Calculated properties

1. a-Si$_{2}$N$_{2}$O (NH$_{2}$: 1.7 nm⁻², OH: 3.4 nm⁻², NH: 3.4 nm⁻²), (1-ethyl-1,4-cyclohexadiene)(ethylbenzene)ruthenium adsorbed, supercell area of 1.18 nm²: r2SCAN+rVV10 (remark: one patch of a glass that a learned potential made; the slab has a lower form) change in the cell's dipole moment on adsorption (positive if its positive end points outward) 0.15 e Å, zero-point correction to the adsorption energy 0.03 eV, harmonic entropy of adsorption (250 °C, 1 bar) -198 J/(mol K)